Simulation summary

Y6In2CO in Fm-3m, No. 225 by vdW-DF2 → density of states within about 0.4 eV of the Fermi level 0.424 states/eV per atom
HfCoIn5 in P4/mmm, neutral Co-on-In antisite (12-fold site), 28-atom cell by HISS → density of states within about 0.4 eV of the Fermi level 0.307 states/eV per atom, spin polarisation near the Fermi level 3.35 %, net spin moment of the cell 9.318 μB, largest spin moment on one atom 2.019 μB
SnPt3Se8 in C2/m, No. 12, Ga dopant on a Pt site (Ga_Pt) (site 1 of 2), 1 in every 6 substituted by rVV10 (remark: doubtful: it relaxed to a cell whose proportions differ from the given one's by over 8%) → density of states within about 0.4 eV of the Fermi level 0.245 states/eV per atom
D019 Fe3Sn in P63/mmc, No. 194, Si dopant on a Sn site (Si_Sn), x_Si = 16.7% by hybrid DFT (HSE06) → density of states within about 0.4 eV of the Fermi level 0.292 states/eV per atom, spin polarisation near the Fermi level -22.14 %, net spin moment of the cell 53.04 μB, largest spin moment on one atom 3.146 μB
Mg3Y3PtPd2 in P31m, neutral Mg-on-Pd antisite, 54-atom cell by hybrid DFT (HSE06) → density of states within about 0.4 eV of the Fermi level 0.601 states/eV per atom
Nb2NiSi2 in Immm, No. 71, vanadium dopant on a Nb site, x_V = 7.14% by DFT (r2SCAN) → density of states within about 0.4 eV of the Fermi level 0.336 states/eV per atom
NiAs-type MoN in P63/mmc, No. 194 by DFT (r2SCAN) → density of states within about 0.4 eV of the Fermi level 0.467 states/eV per atom
Co3Ni4Al7 in Pm, No. 6 by MS-B86bl → density of states within about 0.4 eV of the Fermi level 0.517 states/eV per atom
Ca2Rh3CuSb4 in C222, No. 21, Hf dopant on a Ca site (Hf_Ca), 1 in every 6 substituted by hybrid DFT (HSE06) → density of states within about 0.4 eV of the Fermi level 0.389 states/eV per atom
BaAuGe in P63/mmc, No. 194, neutral native Ge interstitial (Ge_i), 24-site supercell by BEEF-vdW → density of states within about 0.4 eV of the Fermi level 0.484 states/eV per atom
Nb3MoCu2Al6 in P3m1, No. 156 by DFT (PBEsol) → density of states within about 0.4 eV of the Fermi level 0.348 states/eV per atom, energy of mixing from Nb2CuAl3 and Mo2CuAl3 in the P63/mmc structure -10.40 meV/atom
Ni5Si in Cmmm, No. 65, neutral vacancy on the Ni sublattice (V_Ni) (site 3 of 3), 36-site supercell by DFT (r2SCAN) → density of states within about 0.4 eV of the Fermi level 0.812 states/eV per atom, spin polarisation near the Fermi level -44.14 %, largest spin moment on one atom 0.506 μB
Ni2H in P-3m1, No. 164 by DFT (r2SCAN) → density of states within about 0.4 eV of the Fermi level 1.040 states/eV per atom, spin polarisation near the Fermi level -58.36 %, largest spin moment on one atom 0.391 μB
ZrTe3 in P21/m, No. 11 by LAK → density of states within about 0.4 eV of the Fermi level 0.280 states/eV per atom
IrPt5Pd4Si5 in C2, No. 5, short dopant–dopant distance by OFR2 → density of states within about 0.4 eV of the Fermi level 0.332 states/eV per atom
WPd6In in P4/mmm, No. 123, neutral vacancy on the Pd sublattice (V_Pd) (next to 2 In, 8 Pd and 2 W), 32-site supercell by DFT (LDA) → density of states within about 0.4 eV of the Fermi level 0.675 states/eV per atom